Task: estimate the HSE06 result for a neutral Zr-on-Pt antisite defect in PdPtZr$_{6}$ [Pm$\bar{3}$] (supercell size: 32 atoms).
Answer: density of states within about 0.4 eV of the Fermi level 0.919 states/eV per atom

Task: estimate the HSEsol result for a neutral Ti-on-Ta antisite defect (next to 5 Si, 6 Ta and 4 Ti) in Ta$_{5}$Ti$_{5}$Si$_{6}$ [Amm2] (supercell size: 32 atoms).
Answer: density of states within about 0.4 eV of the Fermi level 0.532 states/eV per atom

Q: What does PBEsol give for a W-for-Ti substitution (4-fold site) in NiTi$_{2}$ZrSi$_{4}$ [Pm] (W doping level: 25%)?
A: The density of states within about 0.4 eV of the Fermi level is 0.532 states/eV per atom.

Q: What does PET-OMat-S+D3(BJ) (machine-learned potential) give for the neutral S vacancy in TiHf$_{3}$S$_{2}$Se$_{6}$ [C2/m] (supercell size: 36 atoms, reference: pure elements)?
A: The formation energy is 3.3 eV.

Q: What does HSE06 give for a (100) surface slab of NiYSiN (thickness t ≈ 7 Å (ordered-cell indices))?
A: The work function is 3.5 eV.

Task: estimate the HSE06 result for a Ba-for-Sr substitution (5-fold site) in Sn$_{2}$Sr$_{3}$O$_{7}$ [Cmcm] (1 out of 12).
Answer: computed widest gap near the Fermi level 3.999 eV and computed gap between filled and empty levels 3.999 eV

Q: What does LDA give for a 2D form of TeAsCl [P3m1] (layer number N = 1) (remark: doubtful)?
A: The electron affinity is 3.8 eV.

Q: What does r²SCAN give for FeZnPO$_{5}$ [P$\bar{1}$]?
A: The largest spin moment on one atom is 3.945 μB.

Q: What does r²SCAN give for SrSbAsO$_{6}$(11$\bar{2}$0) [P312] (5.1 Å slab)?
A: The ionization energy is 6.6 eV.

Task: estimate the vdW-DF-cx result for a Cl-for-S substitution in Ga$_{2}$S$_{2}$Te [I4$_{1}$md] (1 out of 12).
Answer: computed widest gap near the Fermi level 1.097 eV and computed gap between filled and empty levels 0.000 eV

Q: What does PBEsol give for Sn substituting for P in BaNi2P2O8 [R-3] (1 in 8) (remark: not the ground state)?
A: The largest spin moment on one atom is 1.570 μB.

Q: What does r²SCAN give for the (001) surface of Ti2NbCo3 [Imma] (17.6 Å film)?
A: The work function is 4.3 eV.